At the PET-MAD-S 1.6 (machine-learned potential) level, HfTaVC3 [C2/c] shows an isotropic shear modulus μ (Hill approximation) of 152.5 GPa and a Young's modulus E in the Hill approximation of 377.5 GPa.
According to MACE-MPA-0 (machine-learned potential), YPbPTe [P4/mmm] has an isotropic shear modulus μ (Hill approximation) of 25.31 GPa, a Young's modulus E in the Hill approximation of 65.70 GPa, an elastic modulus C11 of 87.00 GPa, an elastic modulus C12 of 50.81 GPa, an elastic modulus C13 of 20.78 GPa and an elastic modulus C33 of 129.8 GPa.